Q: What does PET-OMat-S (machine-learned potential) give for orthorhombic AgInSe2 [Pmn2_1]?
A: The ΔEf is -0.37 eV atom⁻¹.
In the lab, AgInSe2 (I-42d) shows a formation enthalpy of -241.8 kJ/mol.